Simulation summary

When the (14-50) surface of Fe3Rh4 (R-3) is calculated with r²SCAN, the surface energy γ is 2.2 J/m2.
When a (111)-oriented surface of CuCr4VS8 (Pmma) is calculated with r²SCAN, the surface energy γ is 0.9 J/m2.